Simulation summary

Calculations on Y$_{6}$ScAlN$_{8}$ [C2/m, monoclinic] with r2SCAN meta-GGA yield a directional harmonic mean hole mass ⟨1/m$_{h}$*⟩⁻¹ of 0.402 m₀.

Calculations on ordered Ge$_{0.5}$Si$_{0.5}$O$_{2}$ [Fmmm, orthorhombic] (at 12 GPa) with DFT-LDA (remark: doubtful) yield a directional harmonic mean hole mass ⟨1/m$_{h}$*⟩⁻¹ of 1.898 m₀.

Calculations on beta-SnS [Cmcm] (+1.2% uniaxial strain along [001]) with mBJ (remark: doubtful) yield a directional harmonic mean hole mass ⟨1/m$_{h}$*⟩⁻¹ of 0.153 m₀. In the lab, unstrained SnS (orthorhombic, Pnma) shows a hole mass of 0.95 m_e (density-of-states).

Calculations on Ca$_{3}$Ga$_{2}$O$_{5}$Cl$_{2}$ [I4/mmm, tetragonal] with PBE+D3(BJ) yield a directional harmonic mean hole mass ⟨1/m$_{h}$*⟩⁻¹ of 1.431 m₀.

With GFN1-xTB (tight binding), we obtain for ordered Ge$_{0.3}$Si$_{0.7}$ [R3m, rhombohedral] (remark: doubtful: the gap is so narrow that the bands may be inverted) a directional harmonic mean hole mass ⟨1/m$_{h}$*⟩⁻¹ of 0.268 m₀.

With r2SCAN meta-GGA, we obtain for PbSi$_{4}$C$_{5}$ [P3m1, trigonal] a directional harmonic mean hole mass ⟨1/m$_{h}$*⟩⁻¹ of 0.619 m₀.

Calculations on Cd3ZnSSe3 [Cm] with DFT (PBE) yield a directional harmonic mean hole mass ⟨1/m$_{h}$*⟩⁻¹ of 0.199 m₀.

With DFT (PBEsol), we obtain for ordered Si$_{0.5}$Ge$_{2.5}$N$_{4}$ [I-4, tetragonal] (-0.75% biaxial strain in the (001) plane) (remark: doubtful) a directional harmonic mean hole mass ⟨1/m$_{h}$*⟩⁻¹ of 1.423 m₀.

Calculations on ordered WSe$_{1.75}$S$_{0.25}$ [Cm, monoclinic] (+2.25% shear strain between [001] and [010]) with GFN1-xTB (tight binding) yield a directional harmonic mean hole mass ⟨1/m$_{h}$*⟩⁻¹ of 1.172 m₀.

Calculations on Bi$_{2}$TaSbO$_{8}$ [Cm, monoclinic] (+1.5% biaxial strain in the (010) plane, other dimensions held) with DFT (PBEsol) yield a directional harmonic mean hole mass ⟨1/m$_{h}$*⟩⁻¹ of 1.433 m₀, an energy difference ΔE with respect to the unstrained lattice of 1.883 meV atom⁻¹ and an average of the two in-plane principal stresses (tension taken as positive) of 1.757 GPa.

Calculations on PbSi$_{9}$ [I-4, tetragonal] (+3.6% shear strain between [110] and [001]) with GLLB-SC yield a directional harmonic mean hole mass ⟨1/m$_{h}$*⟩⁻¹ of 0.239 m₀.

Calculations on BeZnSeTe [P3m1, trigonal] with optB88-vdW yield a directional harmonic mean hole mass ⟨1/m$_{h}$*⟩⁻¹ of 0.333 m₀, an isotropic shear modulus μ (Hill approximation) of 31.12 GPa, a Hill Young's modulus E$_{H}$ of 78.95 GPa, an elastic modulus C$_{11}$ of 97.58 GPa and an elastic modulus C$_{12}$ of 35.96 GPa.

With DFT (PBEsol), we obtain for KMgSb [P4/nmm, tetragonal] (remark: doubtful) a directional harmonic mean hole mass ⟨1/m$_{h}$*⟩⁻¹ of 0.512 m₀.

With r2SCAN meta-GGA, we obtain for bismuth antimonate (BiSbO$_{4}$) [Cmmm, orthorhombic] (on the lattice of BiVO4) a directional harmonic mean hole mass ⟨1/m$_{h}$*⟩⁻¹ of 0.674 m₀.

With DFT-LDA, we obtain for Ga$_{2}$S$_{2}$Te [I4$_{1}$md, tetragonal] a directional harmonic mean hole mass ⟨1/m$_{h}$*⟩⁻¹ of 1.533 m₀.

With mBJ, we obtain for BaSnTi$_{2}$O$_{6}$ [Amm2, orthorhombic] a directional harmonic mean hole mass ⟨1/m$_{h}$*⟩⁻¹ of 2.082 m₀.